DFT results

Within DFT (PBEsol), InCuO2 (R-3m) (at the lattice parameters of LaCuO2) is found to have a mean nearest-neighbor separation of 1.982 angstrom and an average In-site bond length (6 nearest neighbors) of 2.405 angstrom.